First-principles data

ordered Li3Sb0.5As0.5 (space group Amm2, orthorhombic) by GGA-PBEsol → average distance from As to its 11 nearest neighbors 2.758 angstrom